Task: estimate the r2SCAN+rVV10 result for BrHPaTe (#160).
Answer: imaginary dielectric function ε$_2$ (interband only) at 0.5 eV 4.9, imaginary dielectric function ε$_2$ (interband only) at 0.75 eV 2.4, imaginary dielectric function ε$_2$ (interband only) at 1 eV 1.4, imaginary dielectric function ε$_2$ (interband only) at 1.25 eV 1.4, imaginary dielectric function ε$_2$ (interband only) at 1.5 eV 1.3 and imaginary dielectric function ε$_2$ (interband only) at 2 eV 1.6